Calculated properties

compound; symmetry; system; functional; remark; result
(111)-oriented CoSi2 with a bare surface ending in the atomic planes Si, Co, Si; -; "C atom (in C4H10AlO; bonded to 3 H and Al) of reacted AlMe2(OiPr) (split into C4H10AlO (on Co and Si) and CH3 (on Si)), coverage 0.91 per nm²"; PBEsol ΔSCF on r²SCAN+rVV10 geometries; "not checked against measurements; other products may be lower"; ΔEB(C 1s) relative to C bonded to 3 H and Al in AlMe2(OiPr)(g), after adding the adsorbate-free surface's work function Φ -0.63 eV
a-SiO2 functionalized with OH at 4.1 groups/nm²; -; "C atom (in C4H8O; bonded to H, O and C, and to O of the surface) of reacted butanal (inserted into a surface Si-O bond), coverage 0.69 per nm²"; HSE06 ΔSCF on r²SCAN+rVV10 geometries; "not checked against measurements; one small patch, and a learned potential made the glass; the surface is metastable, as it has a lower form; other products may be lower"; core-level C 1s binding-energy shift (relative to C bonded to H, O and C in gaseous butanal) 0.36 eV
bare NiAl(110); -; "C atom (bonded to 3 H and Si; one of 3 alike) of intact adsorbed SiHMe3, coverage 1.08 per nm²"; RPBE ΔSCF on r²SCAN+rVV10 geometries; "not checked against measurements; the hole is probably overscreened in this small cell"; core-level C 1s binding-energy shift (relative to C bonded to 3 H and Si in gaseous SiHMe3, after adding the adsorbate-free surface's work function) -0.78 eV
bare NiSi(010), in the setting Pnma, whose b is the shortest axis; -; "C atom (bonded to H and 2 C, and to Ni of the surface; one of 2 alike) of intact adsorbed aniline, coverage 0.89 per nm²"; r²SCAN ΔSCF on r²SCAN+rVV10 geometries; "not checked against measurements; the thin slab distorts; the surface is metastable, as it has a lower form"; "ΔEB(C 1s) with Φ of the adsorbate-free surface added, referenced to the C site in gaseous PhNH2 bonded to H and 2 C at heavy-atom distances of 1.39 and 1.39 Å -0.53 eV; initial-state part of the C 1s shift (relative to C bonded to H and 2 C in gaseous aniline, 1.39 and 1.39 Å from its heavy neighbours, after adding the adsorbate-free surface's work function) 2.13 eV; final-state (screening) part of the C 1s shift (relative to C bonded to H and 2 C in gaseous aniline, 1.39 and 1.39 Å from its heavy neighbours, after adding the adsorbate-free surface's work function) -2.66 eV"
Ru(0001) surface with a 1/4 ML p(2×2) oxygen adlayer in hcp hollow sites; -; "C atom (bonded to 3 H and B; C-B 1.61 Å; one of 2 alike) of intact adsorbed BMe3, coverage 0.99 per nm²"; r²SCAN ΔSCF on r²SCAN+rVV10 geometries; not checked against measurements; "core-level C 1s binding-energy shift (relative to C bonded to 3 H and B in gaseous BMe3, after adding the adsorbate-free surface's work function) -2.20 eV; initial-state part of the C 1s shift (relative to C bonded to 3 H and B in gaseous BMe3, after adding the adsorbate-free surface's work function) -0.11 eV; final-state (screening) part of the C 1s shift (relative to C bonded to 3 H and B in gaseous BMe3, after adding the adsorbate-free surface's work function) -2.09 eV"
clean Cu(111); -; C atom (bonded to H, O and C) of intact adsorbed benzaldehyde, coverage 1.14 per nm²; PBEsol ΔSCF on r²SCAN+rVV10 geometries; not checked against measurements; core-level C 1s binding-energy shift (relative to C bonded to H, O and C in gaseous benzaldehyde, after adding the adsorbate-free surface's work function) -2.80 eV
aminated m-HfO2(001) with 3.8 bridging NH2/nm² and 3.8 bridging OH/nm²; -; "C atom (in C5H7O2; bonded to 3 H and C; one of 2 alike) of reacted acetylacetone (enol) (split into C5H7O2 (on Hf) and H (on N)), coverage 0.95 per nm²"; PBEsol ΔSCF on r²SCAN+rVV10 geometries; "not checked against measurements; the surface is metastable, as it has a lower form; other products may be lower"; EB(C 1s) − EB(C 1s of C bonded to 3 H and C in gaseous Hacac, 1.50 Å from its heavy neighbor) -0.96 eV
cubic carbon; Fd-3m, cubic; substitutional tungsten dopant (W_C), charge +2, atom: C with 3 C at 1.47 to 1.63 Å and 1 W at 1.82 Å, 1.8 Å from the defect; PBEsol ΔSCF on r²SCAN geometries; such values missed their lab check; C 1s core-level shift relative to the perfect crystal 1.11 eV
clean (110)-oriented RuAl surface; -; "C atom (bonded to 3 H and Si; one of 4 alike) of intact adsorbed SiMe4, coverage 1.00 per nm²"; RPBE ΔSCF on r²SCAN+rVV10 geometries; "not checked against measurements; the hole is probably overscreened in this small cell; a charge-transfer final state, so the main line may lie higher"; core-level C 1s binding-energy shift (relative to C bonded to 3 H and Si in gaseous SiMe4, after adding the adsorbate-free surface's work function) -0.28 eV
clean Mo(110); -; "C atom (in C10H9ClHf; bonded to 2 C and Hf, and to 2 Mo of the surface) of reacted HfCp2Cl2 (split into C10H9ClHf (on Mo), H (on Mo) and Cl (on Mo)), coverage 0.89 per nm²"; r²SCAN ΔSCF on r²SCAN+rVV10 geometries; "not checked against measurements; other products may be lower"; "core-level C 1s binding-energy shift (relative to C bonded to H, 2 C and Hf in gaseous HfCp2Cl2, after adding the adsorbate-free surface's work function) -1.60 eV; initial-state part of the C 1s shift (relative to C bonded to H, 2 C and Hf in gaseous HfCp2Cl2, after adding the adsorbate-free surface's work function) 1.14 eV; final-state (screening) part of the C 1s shift (relative to C bonded to H, 2 C and Hf in gaseous HfCp2Cl2, after adding the adsorbate-free surface's work function) -2.74 eV"
a-InGaZnO4 functionalized with OH at 6.9 groups/nm²; -; "C atom (in C6H15O3Si; bonded to 2 H, O and C; C-O 1.44 Å, C-C 1.52 Å) of the adsorbed product of the step O-H* + Si(OEt)4 → O-Si(OEt)3* + EtOH, coverage 0.86 per nm²"; PBEsol ΔSCF on r²SCAN+rVV10 geometries; "not checked against measurements; one small patch, and a learned potential made the glass; the surface is metastable, as it has a lower form; the product may have lower forms"; core-level C 1s binding-energy shift (relative to C bonded to 2 H, O and C in gaseous Si(OEt)4) -1.00 eV
clean Si(100)-p(2×2) with buckled dimers; -; "C atom (in C4H10Al; bonded to 2 H, C and Al; one of 2 alike) of reacted AlEt3 (split into C4H10Al (on Si) and C2H5 (on Si)), coverage 0.85 per nm²"; PBEsol ΔSCF on r²SCAN+rVV10 geometries; "not checked against measurements; other products may be lower"; binding-energy shift ΔEB of the C 1s level relative to C with 2 H, C and Al as neighbors in gaseous Et3Al -1.23 eV
clean Co(0001); -; "C atom (bonded to 3 H and N; one of 4 alike) of intact adsorbed SiMe2(NMe2)2, coverage 1.19 per nm²"; RPBE ΔSCF on r²SCAN+rVV10 geometries; "not checked against measurements; the hole is probably overscreened in this small cell"; C 1s core-level shift relative to C bonded to 3 H and N in gas-phase SiMe2(NMe2)2 after adding the work function of the adsorbate-free surface -0.42 eV
clean (100)-oriented TiN surface; -; "C atom (bonded to 2 H and 2 C; one of 2 alike) of intact adsorbed BuOH, coverage 0.86 per nm²"; r²SCAN ΔSCF on r²SCAN+rVV10 geometries; "not checked against measurements; the hole is probably overscreened in this small cell"; "core-level C 1s binding-energy shift (relative to C bonded to 2 H and 2 C in gaseous BuOH, 1.52 and 1.52 Å from its heavy neighbours, after adding the adsorbate-free surface's work function) -1.15 eV; final-state (screening) part of the C 1s shift (relative to C bonded to 2 H and 2 C in gaseous BuOH, 1.52 and 1.52 Å from its heavy neighbours, after adding the adsorbate-free surface's work function) -1.81 eV"
bare Ir(111); -; C atom (bonded to 2 F, and to 2 Ir of the surface) of intact adsorbed CF2, coverage 0.98 per nm²; PBEsol ΔSCF on r²SCAN+rVV10 geometries; not checked against measurements; ΔBE(C 1s) vs. C bonded to 2 F in gas-phase CF2, after adding the work function Φ of the adsorbate-free surface -5.19 eV
SiO2/4H-SiC (polar faces, model 4); -; "C atom (bonded to 3 Si at 1.78 to 1.79 Å; 2.1 Å from the defect's centre; 3.1 Å into the 4H-SiC from the interface at the C face (000-1) of 4H-SiC) at a Si vacancy (charge -3; spin moment 1 μB; 3.9 Å into the 4H-SiC from the interface at the C face (000-1) of 4H-SiC) in a stack"; HSE06 ΔSCF; "atoms' shifts narrowly missed their lab check; one small model of the interface; the mean of any spin-split line"; C 1s BE shift (reference: mean peak position inside defect-free 4H-SiC) -2.94 eV